First-principles data

LiNiAcF$_6$ (P312, #149) | r²SCAN+U | magnetisation 0.19 T
K$_3$CaPu$_2$O$_6$ (C2/m, #12) | r²SCAN+U | site moments (Pu) 4.04 μB
CsIn$_2$PuI$_6$ (P1, #1) | r²SCAN+rVV10 shifted to the HSE06 gap | refractive index at 589 nm (at 58° from c) 2.22 | refractive index at 589 nm (at 35° from a) 2.27 | refractive index at 589 nm (at 36° from b) 2.39
Y$_4$InGe$_3$ (Pmm2, #25) | r2SCAN | reflectance (450 nm) 45 % | reflectance (550 nm) 44 % | reflectance (633 nm) 41 % | reflectance (650 nm) 40 %